First-principles data

Cu4AuAl (C2/m) by DFT (r2SCAN) → reflectivity at 450 nm 47 %, reflectivity at 550 nm 63 %, reflectivity at 633 nm 84 %, reflectivity at 650 nm 86 %